Calculations on ordered AlSb0.5As0.5 [No. 115] with r²SCAN yield an atomic volume of 26 A^3/atom.